Crystal & Space group & Method & Remark & Mixing enthalpy with respect to I$\bar{4}$ Na$_2$CdTiO$_4$ and I$\bar{4}$ Li$_2$CdTiO$_4$ [meV per atom] \\
\hline
NaLiCdTiO4 & I-4 & PBEsol+U & doubtful: it includes the strain energy of another functional's geometry & -0.490 \\